crystal; symmetry; system; method; remark; result
Si2TiZr; P2_1/m, No. 11; neutral vacancy on the Zr sublattice (V_{Zr}), 32-atom cell; GGA-PBEsol; -; N(E) within ~0.4 eV of EF 0.454 states/eV per atom
PdPtSi2; Pmn2_1, No. 31; substitutional Co on the Pd site (Co_{Pd}), 25% Co; r²SCAN; -; N(E) within ~0.4 eV of EF 0.246 states/eV per atom
NW; P6_3/mmc, No. 194; substitutional In on the W site (In_{W}) (site 2 of 2), 1 in 16; PW91; -; N(E) within ~0.4 eV of EF 0.316 states/eV per atom
C2SiTa; P3m1, No. 156; -; SCAN; -; N(E) within ~0.4 eV of EF 0.386 states/eV per atom
C2HfZr; R-3m, No. 166; -; DFT-LDA; -; N(E) within ~0.4 eV of EF 0.154 states/eV per atom
Al8CoCu2Ru; I4/mmm, No. 139; -; TPSS; -; N(E) within ~0.4 eV of EF 0.418 states/eV per atom
Al3Mg5; Amm2, No. 38; -; DFT-LDA; -; N(E) within ~0.4 eV of EF 0.418 states/eV per atom
NbSe4Sn; P-3m1, No. 164; -; PBE+D3(BJ); -; N(E) within ~0.4 eV of EF 0.342 states/eV per atom
C5Si4Ta; P3m1, No. 156; -; r²SCAN; -; N(E) within ~0.4 eV of EF 0.190 states/eV per atom
HfZrTiWSi8; P2; -; GGA-PBE; -; "N(E) within ~0.4 eV of EF 0.307 states/eV per atom; mixing enthalpy with respect to C222 Hf2TiWSi8 and C222 Zr2TiWSi8 0.120 meV per atom"
Heusler AlRu2Ti; Fm-3m, No. 225; substitutional Ga on the Al site (Ga_{Al}), 1 in 8; r²SCAN; doubtful; N(E) within ~0.4 eV of EF 0.708 states/eV per atom
Al4C5HfZr; R3m, No. 160; -; RPBE; -; N(E) within ~0.4 eV of EF 0.154 states/eV per atom